Simulation summary

r2SCANh gives GeO3Sr [Pm-3m, no. 221] a magnetic moment of 0.00 Bohr magnetons per atom.
GGA-PBE predicts that Ir2Lu [R-3m, no. 166] has a magnetic moment of 0.00 Bohr magnetons per atom.
GGA-PBE predicts that PtUTe [Imm2] has a magnetic moment of 0.94 Bohr magnetons per atom.
GGA-PBE predicts that HfSi [Fm-3m, no. 225] has a magnetic moment of 0.00 Bohr magnetons per atom.
r2SCAN+U predicts that CaYMn2O6 [Pmn21] has a magnetic moment of 0.70 Bohr magnetons per atom.
r²SCAN gives CuRh2Si [P4/mmm, no. 123] a magnetic moment of 0.00 Bohr magnetons per atom.
r2SCAN+U predicts that CrO6Rh2V [Pc, no. 7] has a magnetic moment of 0.50 Bohr magnetons per atom.
PBE0 gives Cl3H4LuSi [R-3, no. 148] a magnetic moment of 0.00 Bohr magnetons per atom.
r2SCANh gives TiVF6 [Fm-3m] a magnetic moment of 0.00 Bohr magnetons per atom.
r²SCAN predicts that Hf3InN4 [Pm-3m, no. 221] has a magnetic moment of 0.00 Bohr magnetons per atom.
optB86b-vdW predicts that ordered PdSe0.5S1.5 [Cc, no. 9] has a magnetic moment of 0.00 Bohr magnetons per atom.
r²SCAN gives CoO4Pt [Fdd2, no. 43] a magnetic moment of 0.17 Bohr magnetons per atom.
r2SCAN+U gives Mo2NiO7 [P63/mmc, no. 194] (remark: the magnetic order is undecided) a magnetic moment of 0.20 Bohr magnetons per atom.
r²SCAN predicts that Ni5P2SnSr [Cmcm, no. 63] has a magnetic moment of 0.00 Bohr magnetons per atom.
rev-vdW-DF2 gives BrCl7O2 [P1] a magnetic moment of 0.00 Bohr magnetons per atom.
r²SCAN gives AuF6NaRb2 [Fm-3m, no. 225] a magnetic moment of 0.00 Bohr magnetons per atom.